{"compound": "C₁₃H₁₂O₅", "space_group": "P2₁", "method": "r2SCAN + SOC", "spin splitting ΔE_VB [meV]": 0.00, "spin-splitting energy ΔE (CB) [meV]": 0.00}
{"compound": "Tl2SeBr2Cl4", "space_group": "I4/mmm", "method": "r2SCAN + SOC", "spin splitting ΔE_VB [meV]": 0.00, "linear-in-k valence-band spin-splitting parameter [eV Å]": 0.00, "spin-splitting energy ΔE (CB) [meV]": 0.00, "CB spin-splitting coefficient α [eV Å]": 0.00}
{"compound": "ordered Cd₀.₅Zn₀.₅O", "space_group": "P3m1", "method": "r2SCAN + SOC", "spin splitting ΔE_VB [meV]": 0.00, "linear-in-k valence-band spin-splitting parameter [eV Å]": 0.11, "spin-splitting energy ΔE (CB) [meV]": 0.00, "CB spin-splitting coefficient α [eV Å]": 0.09}
{"compound": "FrPH₄", "space_group": "Cmcm", "method": "r2SCAN + SOC", "spin splitting ΔE_VB [meV]": 0.00, "linear-in-k valence-band spin-splitting parameter [eV Å]": 0.00, "spin-splitting energy ΔE (CB) [meV]": 0.00, "CB spin-splitting coefficient α [eV Å]": 0.00}
{"compound": "NaNbSeS", "space_group": "P6₃mc", "method": "r2SCAN + SOC", "spin splitting ΔE_VB [meV]": 0.00, "spin-splitting energy ΔE (CB) [meV]": 13}
{"compound": "In₂TeSe₄", "space_group": "I4/m", "method": "r2SCAN + SOC", "spin splitting ΔE_VB [meV]": 0.00, "linear-in-k valence-band spin-splitting parameter [eV Å]": 0.00, "spin-splitting energy ΔE (CB) [meV]": 0.00, "CB spin-splitting coefficient α [eV Å]": 0.00}
{"compound": "Na3BaCa2BiSb2", "space_group": "Amm2", "method": "r2SCAN + SOC", "spin splitting ΔE_VB [meV]": 0.00, "linear-in-k valence-band spin-splitting parameter [eV Å]": 0.11, "spin-splitting energy ΔE (CB) [meV]": 0.00, "CB spin-splitting coefficient α [eV Å]": 0.13}
{"compound": "LiNbRhIn", "space_group": "F-43m", "method": "r2SCAN + SOC", "spin splitting ΔE_VB [meV]": 30, "spin-splitting energy ΔE (CB) [meV]": 0.00, "CB spin-splitting coefficient α [eV Å]": 0.07}
{"compound": "Cd₂SiTe₄", "space_group": "I-42m", "method": "r2SCAN + SOC", "spin splitting ΔE_VB [meV]": 0.00, "linear-in-k valence-band spin-splitting parameter [eV Å]": 0.09, "spin-splitting energy ΔE (CB) [meV]": 0.00, "CB spin-splitting coefficient α [eV Å]": 0.13}
{"compound": "CsNaZrCl₆", "space_group": "P-31c", "method": "r2SCAN + SOC", "spin splitting ΔE_VB [meV]": 0.00, "linear-in-k valence-band spin-splitting parameter [eV Å]": 0.00, "spin-splitting energy ΔE (CB) [meV]": 0.00, "CB spin-splitting coefficient α [eV Å]": 0.00}
{"compound": "CsTc₃Se₄Br₂", "space_group": "P2₁/c", "method": "r2SCAN + SOC", "spin splitting ΔE_VB [meV]": 0.00, "linear-in-k valence-band spin-splitting parameter [eV Å]": 0.00, "spin-splitting energy ΔE (CB) [meV]": 0.00, "CB spin-splitting coefficient α [eV Å]": 0.00}
{"compound": "NaTlHg₂Cl₈", "space_group": "P-1", "method": "r2SCAN + SOC", "spin splitting ΔE_VB [meV]": 0.00, "linear-in-k valence-band spin-splitting parameter [eV Å]": 0.00, "spin-splitting energy ΔE (CB) [meV]": 0.00, "CB spin-splitting coefficient α [eV Å]": 0.00}
{"compound": "AcGaAlH", "space_group": "P3m1", "method": "r2SCAN + SOC", "spin splitting ΔE_VB [meV]": 1, "linear-in-k valence-band spin-splitting parameter [eV Å]": 0.14, "spin-splitting energy ΔE (CB) [meV]": 50}
{"compound": "LiTl₂GaF₆", "space_group": "Fm-3m", "method": "r2SCAN + SOC", "spin splitting ΔE_VB [meV]": 0.00, "linear-in-k valence-band spin-splitting parameter [eV Å]": 0.00, "spin-splitting energy ΔE (CB) [meV]": 0.00, "CB spin-splitting coefficient α [eV Å]": 0.00}
{"compound": "C₁₀H₁₁N₃O₂", "space_group": "P-1", "method": "r2SCAN + SOC", "spin splitting ΔE_VB [meV]": 0.00, "linear-in-k valence-band spin-splitting parameter [eV Å]": 0.00, "spin-splitting energy ΔE (CB) [meV]": 0.00, "CB spin-splitting coefficient α [eV Å]": 0.00}
{"compound": "Y₂AgAuO₄", "space_group": "P-6m2", "method": "r2SCAN + SOC", "spin splitting ΔE_VB [meV]": 0.00, "spin-splitting energy ΔE (CB) [meV]": 0.00}